Calculated properties

compound  theory  remark  result
Se-Ge-As-Te glass (22 at.% Ge, 13 at.% As and 6 at.% Te, balance Se)  r2SCAN with HSE06's shift  a learned potential made the glass; this method failed a lab check: Tauc gap, between like materials  calculated Tauc band gap 1.47 eV
amorphous Zr30Si25Hf23Y22 oxynitride with 26% N  r2SCAN with HSE06's shift  a learned potential made the glass  calculated Tauc band gap 3.89 eV; n(633 nm) 2.134